With DFT (r2SCAN), we obtain for TiRuV4W2O20 [Pm] an average bond length from Ru to its 4 closest atoms of 1.801 Å and an average bond length from Ti to its 4 closest atoms of 1.807 Å.